The reaction O-H* + MoO2Cl2 → O-MoO2Cl* + HCl at a full inhibitor layer of octylphosphonic acid (bound by OctPO3H2 → OctPO3H2*; 4.5 per nm²), less one molecule per cell, on amorphous Al$_2$O$_3$ with 7.2 OH per 100 Å² of surface (1.11 nm² supercell, gas pressure 10 Pa) was studied in transition-state theory on rev-vdW-DF2//r2SCAN+rVV10 (remark: not checked against measurements; from a constrained structure, not a true saddle; one patch of a glass that a learned potential made; the reference layer relaxed to a lower form; the slab has a lower form; the top may be a constrained point on the way into the layer; with estimated vibrations), where its log10(r$_{net}$ / s⁻¹) per site at 250 °C, competing reactions neglected equals -5.7, its log10(r$_{net}$ / s⁻¹) per site at 400 °C, competing reactions neglected equals -4.6 and its log10(r$_{net}$ / s⁻¹) per site at 550 °C, competing reactions neglected equals -3.8.
HfCl4 adsorbed on a full inhibitor layer of imidazole (bound by imidazole → C3H3N2* + ½ H2; 6.1 per nm²), less one molecule per cell, on bare tungsten(110) (1.48 nm² supercell, gas pressure 10 Pa) was studied in transition-state theory on r2SCAN+rVV10 (remark: not checked against measurements; the inhibitors move aside, over an unknown barrier; with estimated vibrations), where its log10 of the fractional coverage of physisorbed or chemisorbed intact molecules in equilibrium with the gas at 250 °C, not counting reactions equals -0.8.